free-standing (001) slab of monoclinic (P21/c) ZrO2 with 6 cation layers, p(2×1), clean surfaces, 2 substitutional La at Zr sites with 1 O vacancy per 54 Å² cell, dopants in the surface cation layer / r2SCAN+rVV10 (remark: not checked against measurements; includes a lasting rearrangement of the host) / mean effective coordination number of La: 4.55 / mean bond length of La: 2.358 Å / mean Bader charge of La: 2.15 e / shortest distance from La to La: 4.63 Å / shortest distance from La to O vacancy: 2.27 Å / mean change in the bond vectors far from the dopants: 0.05 Å